DFT results

When an O atom (bonded to 2 In and 1 Ga; to 1 In and 2 Ga without the defect; 3.35 Å from the defect) at an O vacancy (charge +2; the missing O was bonded to 1 In and 2 Ga; nearest metals In at 2.1 Å, Ga at 2.2 Å, Ga at 2.3 Å, Ga at 2.7 Å and Ga at 3.2 Å) in amorphous oxide of In and Ga in the atomic ratio 1:1 is calculated with DFT (r2SCAN) (remark: such values missed their lab check; a learned potential made the glass; includes a lasting rearrangement of the glass), the electric quadrupole coupling constant C_Q of the O-17 nucleus is 3.90 MHz and the quadrupolar asymmetry parameter ηQ is 0.65.
When a C atom (bonded to H and 2 N) of intact adsorbed imidazole on bare TiN(100) (coverage 0.86 per nm²) is calculated with r²SCAN on r²SCAN+rVV10 geometries, the ground-state partial charge on C from Bader analysis is 1.03 e.
We ran rev-vdW-DF2 on atomic N overlayer on the Ni-Si co-terminated (111) face of NiSi (supercell area of 1.16 nm²) (remark: not checked against measurements; the surface itself rearranges) and found that its adsorbate formation energy averaged over the layer, 5.2 nm⁻², with the chemical potential set by N2(g) is -0.68 eV, its adsorbate formation energy averaged over the layer, 10.4 nm⁻², with the chemical potential set by N2(g) is -0.67 eV and its adsorbate formation energy averaged over the layer, 15.5 nm⁻², with the chemical potential set by N2(g) is -0.43 eV.
We ran harmonic transition-state theory on RPBE//rev-vdW-DF2 on the surface reaction CH3C(N)NC(CH2)CHO_ads → CH3C(N)NC(CH2)CO_ads + H_ads on single-crystal Cu(111) and found that its log10 of the rate constant of the forward reaction in s⁻¹ at 200 °C is 3.7, its log10 of the rate constant of the forward reaction in s⁻¹ at 300 °C is 5.4, its log10 of the rate constant of the forward reaction in s⁻¹ at 400 °C is 6.6 and its log10 of the reverse reaction rate per site in s⁻¹ at unit coverages and 300 °C is 8.3.
We ran PBEsol ΔSCF on r²SCAN+rVV10 geometries on a surface Zr atom (bonded to 5 O, and to 2 F of the adsorbate; 0.7 Å below the adsorbate-free surface's top heavy atom; one of 2 alike) beside reacted F2 (split into 2 × F (on Zr)) on bare, unpassivated (-111) surface of the monoclinic polymorph of ZrO2 (at a coverage of 0.75/nm²) (remark: its lab check passed, but had no case like this; other products may be lower; less sure for a transition metal in a compound) and found that its Zr 3d5/2 chemical shift referenced to the substrate's own Zr 3d5/2 line is 0.53 eV.
We ran r²SCAN-D4/SMD//B3LYP-D4 on the aqueous reaction SiF2(OSiH3)2 + H2O → SiH3(OH) + SiF2(OH)(OSiH3) (undissociated molecules at 1 mol/L in pure water, no explicit solvent) (remark: checked against only a few measurements) and found that its ΔG at 25 °C is 5.5 kJ mol⁻¹.
We ran r²SCAN+rVV10 on the reaction Hf(NEtMe)4 → C12H31HfN4* + H* (by C-H scission; Hf(NEtMe)4 = tetrakis(ethylmethylamido)hafnium) at a full inhibitor layer of butylphosphonic acid (bound by BuPO3H2 → PC4H10O3* + ½ H2; 5.4 per nm²) on clean W(110) surface (surface cell area 1.48 nm²) (remark: not checked against measurements; from a constrained structure, not a true saddle) and found that its apparent barrier (transition state vs. separated reactants) is 7.00 eV, its activation barrier from the adsorbed state is 7.73 eV and its ΔETS = ETS(with inhibitor) − ETS(without inhibitor), best site on each surface is 10.41 eV.
When Ir on free-standing pristine 1L 1H-WSe2 under +2% biaxial strain (tensile) is calculated with rev-vdW-DF2 on r²SCAN+rVV10 geometries (remark: not checked against measurements; may not be converged; a trap on the path costs more to leave), the permeation barrier across the sheet, referenced to the landing site is 0.53 eV.
When the gas-phase dissociation SiMe3(OMe)⁺ → SiMe3 + OCH3⁺ (rearranged) is calculated with ωB97M-V//ωB97X-D3(BJ) (remark: not checked against measurements), the fragmentation energy at 0 K is 3.04 eV.
When an O atom (bonded to 1 In and 3 Zn; 3.42 Å from the defect) at interstitial H (charge -1; as a hydroxyl; nearest metals Zn at 2.0 Å, Zn at 2.2 Å, Zn at 2.6 Å, In at 2.6 Å and Zn at 2.7 Å) in amorphous In-Zn oxide (In:Zn = 1:3) is calculated with DFT (r2SCAN) (remark: such values missed their lab check; a learned potential made the glass; it may ionize in a larger cell; metals trap two of the electrons, and in HSE06 such forms are almost never as stable as charge +1), the electric quadrupole coupling constant C_Q of the O-17 nucleus is 3.39 MHz and the quadrupolar asymmetry parameter ηQ is 0.22.
We ran hybrid DFT (HSE06) on the B_i defect in zinc-blende SiGe (ordered alloy, lowest-energy configuration for each charge state) (remark: not checked against measurements) and found that its ΔV_rel (q = -1, EF = EV) is 2.2 Å3, its relaxation volume in charge state -1 with the Fermi level at the conduction band minimum is 5.0 Å3, its minimum dE_f/dε over defect orientations for biaxial tensile strain in the (001) plane, q = -1, EF at the VBM is -81 meV/%, its max. slope of formation energy vs. (001) biaxial tensile strain across orientational variants of the defect, q = -1, EF = VBM is 18 meV/%, its strain derivative of the defect formation energy for uniaxial stress along [110] (tensile strain positive), charge state -1, EF at the VBM, minimum over defect orientations is -147 meV/% and its formation energy change per unit tensile strain under [110] uniaxial stress, highest value over orientations, q = -1, EF at the valence band maximum is 69 meV/%.
We ran r²SCAN on HSE06 geometries on Ge on Si's site in Si2N2O (Cmc21) (charge -1, spin 1/2, about C1 symmetry, nucleus: Ge with 1 O at 1.89 Å and 3 N at 1.89 to 1.95 Å, part of the defect and with the most spin) (remark: this charge is never the stable one) and found that its e²qQ/h of ⁷³Ge is 28.0 MHz and its Voronoi spin population of the atom is 0.423 electrons.
We ran DD-RSH-CAM on the H_i defect in normal spinel magnesium aluminum oxide (remark: a lower state may be missing; this method missed its lab check) and found that its highest stable charge q is 1 e and its lowest thermodynamically stable charge state is -1 e.
When interstitial Cd in amorphous Al2O3 (q = 0, ensemble mean over amorphous models, lowest-energy site in each) is calculated with DD-PBE0 on r²SCAN geometries (remark: not checked against measurements; a learned potential made the glass), the incorporation energy relative to an isolated Cd atom is 1.42 eV.
We ran DFT (r2SCAN) on the (O_i–O_i) defect complex in 4H-silicon carbide (4H polytype, charge -2, Cs symmetry, atom: the defect's O nearest to C, with 1 C and 2 Si as neighbours) and found that its highest local vibrational mode (LVM) frequency with only this atom allowed to move is 979 cm-1, its middle principal Einstein frequency of the atom with the rest of the lattice held fixed is 652 cm-1 and its Einstein wavenumber along the softest principal axis (all other atoms fixed) is 229 cm-1.
When the gas-phase dissociation HfCp2(NH2)2 → HfCp(NH2)2 + Cp is calculated with r²SCAN-D4//ωB97X-D3(BJ) (remark: not checked against measurements), the D_0 is 3.74 eV.